Calculated properties

amorphous InGaZnO₄ quenched at 3 K/ps, Ga atom (bonded to 4 O; 3.28 Å from the defect) at interstitial H (charge -1; as H on metal; nearest metals Ga at 1.6 Å, Zn at 2.0 Å, Zn at 2.4 Å, Ga at 3.1 Å and Zn at 3.1 Å) | r2SCAN (remark: not checked against measurements; a learned potential made the glass; usually not the lowest form at this charge; without the cell's charged background, about 0.2 eV higher per unit of positive charge; with the core hole its sign may differ) | initial-state ΔBE(Ga 1s) vs. the Ga mean in the defect-free film -0.22 eV | change in the atom's initial-state Ga 1s binding energy on introducing the defect -0.19 eV